Calculated properties

MACE-MPA-0 (machine-learned potential) run on Na8Ti3SnO12 (C2) (remark: doubtful: the cell and its end members may not have kept one structure) finished: energy relative to the composition-weighted average of Na2TiO3 and Na2SnO3 in their C2/c forms = 11.19 meV atom⁻¹